Simulation summary

Task: estimate the HSE06 hybrid DFT result for a (1 1 0)-oriented Mg3AuAg2 surface (space group P4/mmm, #123) (d_slab = 9.3 Å).
Answer: work function Φ 4.0 eV

Q: What does DFT-LDA give for a (11-20)-oriented Zr2O surface (space group P-3m1, #164) (d_slab = 8.2 Å)?
A: The work function Φ is 3.2 eV.

Task: estimate the DFT-LDA result for the (001) surface of YCu4 (space group I4/mmm) (6.7 Å film).
Answer: work function Φ 3.8 eV

Task: estimate the r2SCAN meta-GGA result for a (0 1 0)-oriented Ta3Mo2Rh surface (space group Cmmm, #65) (d_slab = 13.4 Å).
Answer: work function Φ 4.8 eV

Task: estimate the HSE06 hybrid DFT result for the (110) surface of Ca4Ga2N (space group I41/amd) (8.4 Å film).
Answer: work function Φ 2.6 eV

Task: estimate the r2SCAN meta-GGA result for a slab cut parallel to the (001) plane of Nb2Ru (approximately 10 Å thick).
Answer: work function Φ 4.1 eV

Q: What does WC give for a slab cut parallel to the (110) plane of InSb (about 8 Å thick, with arsenic in place of the outermost antimony)?
A: The work function Φ is 4.7 eV.

Task: estimate the r2SCAN meta-GGA result for a (1 0 0)-oriented BaZnBiSb surface (space group I4/mmm, #139) (d_slab = 11.3 Å).
Answer: work function Φ 3.8 eV

Q: What does WC give for the (001) surface of Ba2P (space group Fd-3m) (9.8 Å film)?
A: The work function Φ is 0.6 eV.

Q: What does r2SCAN meta-GGA give for a (1 0 0)-oriented TiBi2 surface (space group Fddd, #70) (d_slab = 7.2 Å)?
A: The work function Φ is 4.3 eV.

Task: estimate the HSE06 hybrid DFT result for a (0 0 1)-oriented CaMg2Cu2 surface (space group C2/m, #12) (d_slab = 10.0 Å).
Answer: work function Φ 3.3 eV

Q: What does mBEEF give for a (0 1 0)-oriented PtSeTe surface (space group P2_1/m, #11) (d_slab = 7.8 Å)?
A: The work function Φ is 5.3 eV.

Task: estimate the TM result for a slab cut parallel to the (001) plane of Ni4Au2Si7 (approximately 8 Å thick).
Answer: work function Φ 5.0 eV

Q: What does r2SCAN+SOC give for the (10-10) surface of IrAl2 (space group P-62m) (12.3 Å film)?
A: The work function Φ is 4.7 eV.

Task: estimate the r2SCAN meta-GGA result for a (0 0 1)-oriented BaAg4Sb2 surface (space group P4_2/mnm, #136) (d_slab = 11.2 Å).
Answer: work function Φ 4.0 eV

Task: estimate the r2SCAN+SOC result for a (11-20)-oriented ZrAuGa surface (space group P-6m2, #187) (d_slab = 4.3 Å).
Answer: work function Φ 4.5 eV

Q: What does HSE06 hybrid DFT give for the (001) surface of MgCo4Ge6 (space group I-42m) (12.9 Å film)?
A: The work function Φ is 5.0 eV.

Q: What does BEEF-vdW give for the (10-10) surface of CuIn6Sb2 (space group P-62m) (20.4 Å film)?
A: The work function Φ is 4.3 eV.

Q: What does DFT (PBEsol) give for the (101) surface of Mn2Co4Ga2C (space group I4/mmm) (12.6 Å film)?
A: The work function Φ is 4.9 eV.

Task: estimate the DFT (PBEsol) result for a (1 0 0)-oriented TiMnO4 surface (space group I-4m2, #119) (d_slab = 5.6 Å).
Answer: work function Φ 5.7 eV

Q: What does r2SCAN meta-GGA give for the (11-20) surface of ZrNb2MoN4 (space group P3m1) (7.5 Å film)?
A: The work function Φ is 3.8 eV.

Q: What does HSE06+D3(BJ) give for an ultrathin sheet of NbW4S10 (space group Cm, #8) (1 ML)?
A: The work function Φ is 6.0 eV.

Q: What does BEEF-vdW give for a (0 1 0)-oriented VGaO3 surface (space group Cmcm, #63) (d_slab = 12.1 Å) (remark: not the ground state)?
A: The work function Φ is 3.9 eV.

Q: What does r2SCAN meta-GGA give for a slab cut parallel to the (001) plane of Mg4PdBi (ca. 10 Å thick, in the ordered crystal's own setting)?
A: The work function Φ is 3.7 eV.